Calculated properties

At the PET-OMAD-S (machine-learned potential) level, In2PAs (#160) shows a lowest optical phonon at the zone centre (negative if imaginary) of 47.39 cm⁻¹.
At the revPBE level, ScCu2InO4 (P2/m) (+0.5% biaxial strain in the (001) plane) shows an energy relative to the unstrained cell of 0.380 meV/atom and a mean in-plane stress, positive in tension of 0.872 GPa.